Simulation summary

Formula & Symmetry & Functional & D(E) averaged from about 0.2 eV below to about 0.2 eV above E$_F$ [states/eV per atom] & Mean Fermi velocity ⟨v$_F$⟩ [10⁵ m/s] \\
\hline
MgZrAuAg & F$\bar{4}$3m, cubic & optB86b-vdW & 0.466 & 4.846 \\